When tungsten in place of an tantalum atom in amorphous Ru$_{37}$Ta$_{37}$N$_{26}$ (site-averaged) is calculated with PBEsol on r²SCAN geometries (remark: not checked against measurements; a learned potential made the glass; some hops differ from the host atom's; only 2 sites gave a value; sites were chosen for an easy hop of the host's atom), the attractive interaction energy with a neighbouring Ta vacancy (negative if repulsive) is -0.07 eV and the relative activation energy for vacancy hopping vs Ta (barrier difference less binding) is 0.13 eV.
We ran r²SCAN on tungsten in place of an tantalum atom in amorphous Ta$_{50}$C$_{25}$N$_{25}$ (site-averaged) (remark: not checked against measurements; a learned potential made the glass; sites were chosen for an easy hop of the host's atom) and found that its attractive interaction energy with a neighbouring Ta vacancy (negative if repulsive) is -0.11 eV, its migration barrier into a neighboring Ta vacancy is 1.46 eV and its relative activation energy for vacancy hopping vs Ta (barrier difference less binding) is 0.22 eV.
When magnesium in place of an tantalum atom in amorphous TaC (site-averaged) is calculated with r²SCAN (remark: not checked against measurements; a learned potential made the glass; some hops differ from the host atom's; some hops don't start from their lowest state; sites were chosen for an easy hop of the host's atom), the attractive interaction energy with a neighbouring Ta vacancy (negative if repulsive) is 0.22 eV.
We ran r²SCAN on gold in place of an tantalum atom in amorphous Ta$_{36}$Si$_{14}$N$_{50}$ (site-averaged) (remark: not checked against measurements; a learned potential made the glass; the glass settled further at some sites; some hops differ from the host atom's; only 1 site gave a value; sites were chosen for an easy hop of the host's atom) and found that its attractive interaction energy with a neighbouring Ta vacancy (negative if repulsive) is -0.23 eV and its relative activation energy for vacancy hopping vs Ta (barrier difference less binding) is -0.31 eV.